First-principles data

Compound & System & Theory & Minimum nonbonded H(ads)···Ge(surf) distance [Å] & Largest change in H–H bond distance upon adsorption [Å] \\
\hline
H$_2$ on a clean germanium (100) surface, p(2×2) reconstruction with asymmetric (buckled) dimers & coverage 0.78 per nm², intact & r²SCAN+rVV10 & 2.94 & 0.005 \\